formula, case, theory, remark, longest Ta-I bond length in the adsorbate [angstrom]
TaI5 adsorbed on the CH3CH(CH2)CH3-precovered Al-terminated Al3Ta(110) surface (3.6 CH3CH(CH2)CH3/nm²), cell cross-section 1.4 nm^2, rev-vdW-DF2, "the layer rearranges into a higher form than its reference, and a lower one may exist", 2.72